| compound | functional | remark | energy barrier measured from the isolated adsorbed reactants [eV] |
|---|---|---|---|
| the reaction MoI2* + H* → MoI* + HI* on Mo/Si-terminated tetragonal MoSi2(110) | RPBE//rev-vdW-DF2 | a lower path, on which other bonds change too, may exist | 1.97 |
| reaction C<sub>2</sub>H<sub>5</sub>* + O* → CH<sub>3</sub>CH* + OH* on the Rh(100) surface | rev-vdW-DF2 | this method missed its lab check | 0.83 |